Computed values

crystal & system & functional & remark & result \\
\hline
N vacancy with added F near the HfO₂/GaN(0001) interface & 1.5 Å into the GaN from interface 1, the Ga face, (0001), of GaN against HfO2 & HSE06 & one site in one model; the defect moves or rebonds away from this site; includes a wider rearrangement of the stack; not checked against measurements & Eb(F) at constant q = +2 (vs. free F atom, Eb > 0 means bound) 4.17 eV; Eb(F) at constant q = +1 (vs. free F atom, Eb > 0 means bound) 2.71 eV; energy gain upon attaching an isolated fluorine atom with the electron chemical potential at the VBM of GaN 2.28 eV; binding energy relative to an isolated F atom with the Fermi level at midgap of GaN (positive = bound) 3.88 eV \\
undercoordinated C site (three Si neighbors, one dangling bond) to which F has been added near the boundary between Al₂O₃ and 4H-SiC(0001) & 1.0 Å into the 4H-SiC from interface 2, the C face, (000-1), of 4H-SiC against Al2O3 & HSE06 & one site in one model; the site was built around H, so may be tight; a lower structure may be missing; involves a charge that breaks a bond of the interface's own; not checked against measurements & F removal energy referenced to the free atom at EF = (Ec + Ev)/2 of 4H-SiC (positive if bound) 5.05 eV \\
fluorine–oxygen-vacancy complex in the vicinity of the Si(001)–Si₄O₅N₂ interface & 0.6 Å into the Si from interface 2 & HSE06 & one site in one model; a nearby site is lower; a lower state of another sort isn't counted; not checked against measurements & Eb(F) at constant q = 0 (vs. free F atom, Eb > 0 means bound) 4.15 eV; energy gained on binding a free fluorine atom when the Fermi level lies at the valence band maximum of silicon 4.66 eV; binding energy Eb with respect to a free F atom (EF at Si mid-gap, Eb > 0 if bound) 4.15 eV; BE relative to gas-phase atomic F (EC − EF = 0 in Si, positive = favorable binding) 4.35 eV \\
Ge dangling bond backed by Si_2Ge, with added F, in the interface region of SiO₂ on a strain-relaxed Si₀.₅Ge₀.₅(001) substrate & 1.4 Å into the Si0.5Ge0.5 from interface 1 & r2SCAN & one site in one model; the site was built around H, so may be tight; a lower structure may be missing; not checked against measurements & Eb(F) at constant q = 0 (vs. free F atom, Eb > 0 means bound) 4.71 eV; energy gain upon attaching an isolated fluorine atom with the electron chemical potential at the VBM of Si₀.₅Ge₀.₅ 4.71 eV; binding energy relative to an isolated F atom with the Fermi level at midgap of Si₀.₅Ge₀.₅ (positive = bound) 4.71 eV; BE w.r.t. free F atom (positive = bound, EF at Si₀.₅Ge₀.₅ CB edge) 4.49 eV \\
V_O with added F near the a-Al₂O₃/a-SiO₂ interface & 2.6 Å into the amorphous Al2O3 from interface 1 & r2SCAN & one site in one model; a nearby site is lower; a lower state of another sort isn't counted; a lower structure may be missing; not checked against measurements & energy released on binding a free F atom, with the Fermi level at the valence-band maximum of amorphous Al₂O₃ 4.93 eV \\
two-Si-coordinated N dangling bond with extra F near the interface of Si₃N₄ and the polar faces of GaN & 1.8 Å into the amorphous Si3N4 from interface 2, the N face, (000-1), of GaN against Si3N4 & r2SCAN & one site in one model; the site was built around H, so may be tight; a lower structure may be missing; a nearby site is lower; a lower state of another sort isn't counted; not checked against measurements & Eb(F) at constant q = 0 (vs. free F atom, Eb > 0 means bound) 2.27 eV \\
oxygen vacancy with incorporated fluorine near the interface of amorphous HfO₂ on amorphous SiO₂, model 2 & 1.0 Å into the amorphous HfO2 from interface 1 & HSE06 & one site in one model; a lower structure may be missing; not checked against measurements & energy released on binding a free F atom, with the Fermi level at the valence-band maximum of amorphous HfO₂ 3.14 eV; binding energy of F relative to a free F atom (positive if bound), Fermi level at midgap of amorphous HfO₂ 5.92 eV \\
V_O with added F near the a-ZrO₂/a-Al₂O₃ interface & 0.9 Å into the amorphous Al2O3 from interface 1 & HSE06 & one site in one model; includes a wider rearrangement of the stack; a lower structure may be missing; not checked against measurements & energy released on binding a free F atom, with the Fermi level at the valence-band maximum of amorphous ZrO₂ 2.45 eV; binding energy of F relative to a free F atom (positive if bound), Fermi level at midgap of amorphous ZrO₂ 4.98 eV \\
•In≡P2O dangling bond with an added F, near the HfO₂/InP(001) interface with In termination & 1.0 Å into the InP from interface 2, the lower cation-terminated (001) face of InP against HfO2 & HISS & one site in one model; the site was built around H, so may be tight; a lower structure may be missing; the passivant doesn't stay bonded at the defect; the defect moves or rebonds away from this site; its depth differs with its charge; not checked against measurements & energy gain upon attaching an isolated fluorine atom with the electron chemical potential at the VBM of InP 4.93 eV; binding energy relative to an isolated F atom with the Fermi level at midgap of InP (positive = bound) 4.08 eV \\
•In≡P2O dangling bond with an added F, near the Al₂O₃/InP(001) interface with In termination & 0.3 Å into the InP from interface 2, the lower cation-terminated (001) face of InP against Al2O3 & HISS & one site in one model; the defect moves or rebonds away from this site; the site was built around H, so may be tight; a lower structure may be missing; the passivant also bonds to other atoms; not checked against measurements & energy gain upon attaching an isolated fluorine atom with the electron chemical potential at the VBM of InP 3.80 eV; binding energy relative to an isolated F atom with the Fermi level at midgap of InP (positive = bound) 4.65 eV; BE w.r.t. free F atom (positive = bound, EF at InP CB edge) 5.50 eV \\
C on Si's site with added F near the interface of nitrided SiO2 on the polar faces of 4H-SiC & 3.2 Å into the 4H-SiC from interface 1, the Si face, (0001), of 4H-SiC against nitrided SiO2 & HSE06 & one site in one model; the passivant doesn't stay bonded at the defect; not checked against measurements & Eb(F) at constant q = +1 (vs. free F atom, Eb > 0 means bound) 2.06 eV; energy required to remove the bound F as a free atom when the Fermi level lies at the 4H-SiC valence band maximum (VBM) 2.06 eV \\
V_O with added F near the a-ZrO₂/a-SiO₂ interface & 1.2 Å into the amorphous ZrO2 from interface 1 & HSE06 & one site in one model; the defect moves or rebonds away from this site; a lower structure may be missing; includes a wider rearrangement of the stack; its depth differs with its charge; not checked against measurements & energy released on binding a free F atom, with the Fermi level at the valence-band maximum of amorphous ZrO₂ 2.00 eV; binding energy of F relative to a free F atom (positive if bound), Fermi level at midgap of amorphous ZrO₂ 4.53 eV \\
Ge dangling bond backed by Si_2Ge, with added F, in the interface region of SiO₂ on a strain-relaxed Si₀.₇₅Ge₀.₂₅(001) substrate & 1.4 Å into the Si0.75Ge0.25 from interface 1 & r2SCAN & one site in one model; the site was built around H, so may be tight; a lower structure may be missing; not checked against measurements & Eb(F) at constant q = 0 (vs. free F atom, Eb > 0 means bound) 4.66 eV; energy gain upon attaching an isolated fluorine atom with the electron chemical potential at the VBM of Si₀.₇₅Ge₀.₂₅ 4.66 eV; binding energy relative to an isolated F atom with the Fermi level at midgap of Si₀.₇₅Ge₀.₂₅ (positive = bound) 4.66 eV; BE w.r.t. free F atom (positive = bound, EF at Si₀.₇₅Ge₀.₂₅ CB edge) 4.53 eV \\
an O vacancy with added F near the interface of HfO2/SiO2 on Si(001) & 0.1 Å into the amorphous SiO2 from interface 1, the upper (001) face of Si against SiO2 & r2SCAN & one site in one model; not checked against measurements & Eb(F) at constant q = 0 (vs. free F atom, Eb > 0 means bound) 4.00 eV; energy gained on binding a free fluorine atom when the Fermi level lies at the valence band maximum of silicon 4.63 eV; binding energy Eb with respect to a free F atom (EF at Si mid-gap, Eb > 0 if bound) 4.25 eV; BE relative to gas-phase atomic F (EC − EF = 0 in Si, positive = favorable binding) 4.19 eV \\
an O vacancy with added F near the interface of HfO2 on Si(001) & 6.5 Å into the amorphous HfO2 from interface 1, the upper (001) face of Si against HfO2 & r2SCAN & one site in one model; not checked against measurements & Eb(F) at constant q = +1 (vs. free F atom, Eb > 0 means bound) 6.91 eV; BE relative to gas-phase atomic F (EC − EF = 0 in Si, positive = favorable binding) 6.91 eV \\
a Si dangling bond (backed by three O) with added F near the interface of SiO2 on Si(111) & 4.8 Å into the amorphous SiO2 from interface 2 & r2SCAN & one site in one model; the site was built around H, so may be tight; a lower structure may be missing; not checked against measurements & Eb(F) at constant q = 0 (vs. free F atom, Eb > 0 means bound) 7.11 eV; energy gained on binding a free fluorine atom when the Fermi level lies at the valence band maximum of silicon 7.11 eV; binding energy Eb with respect to a free F atom (EF at Si mid-gap, Eb > 0 if bound) 7.11 eV; BE relative to gas-phase atomic F (EC − EF = 0 in Si, positive = favorable binding) 7.11 eV \\